Computed values

At the r2SCAN+rVV10 on rescaled r2SCAN geometries level, interstitial C in Ni2Si (space group Pnma) (most stable site, C next to 2 Si and 4 Ni, C taken from diamond) (remark: not checked against measurements) shows a solution energy (without zero-point energy) of 2.84 eV.
According to r2SCAN ΔSCF on r2SCAN+rVV10 geometries, a C atom (bonded to H, O and 2 C) of intact adsorbed AlMe2(OiPr) on bare TiN(100) (coverage 0.86 per nm²) (remark: not checked against measurements) has an initial-state part of the C 1s shift (relative to C bonded to H, O and 2 C in gaseous AlMe2(OiPr), after adding the adsorbate-free surface's work function) of 0.39 eV.